Crystal, Case, Theory, Remark, Energy of the transition state relative to the gas-phase reactant [eV]
dissociation of adsorbed CH3CH2OH into adsorbed CH3CHOH and H on the Ru(0001) surface precovered with 1.9 MeCp ligands per nm², cell cross-section 1.59 nm^2, r²SCAN+rVV10//rev-vdW-DF2, the same calculation in rev-vdW-DF2 missed its lab check on clean surfaces' barriers; any barrier to entering the layer is left out, 0.03
reaction Mo((CH3)3CN)2(N(CH3)2)2* → Mo((CH3)3CN)2(CH3NCH2)(N(CH3)2)* + H* on Mo(321) precovered with 3.0 N(CH3)2 per nm², cell cross-section 1.67 nm^2, rev-vdW-DF2, this method missed its lab check on clean surfaces' barriers; any barrier to entering the layer is left out; further bonds break past the saddle, 0.43
reaction HCHO* → HCO* + H* on Rh(111) precovered with 1.3 hfac per nm², "1.57 nm² cell, hfac: hexafluoroacetylacetonate", r²SCAN+rVV10//rev-vdW-DF2, the same calculation in rev-vdW-DF2 missed its lab check on clean surfaces' barriers; any barrier to entering the layer is left out; the slab's lower magnetic state isn't used, -1.34
dissociation of adsorbed HCHO into adsorbed CH2 and O on the Ir(111) surface precovered with 1.9 MeCp ligands per nm², cell cross-section 1.61 nm^2, RPBE//rev-vdW-DF2, any barrier to entering the layer is left out, 0.97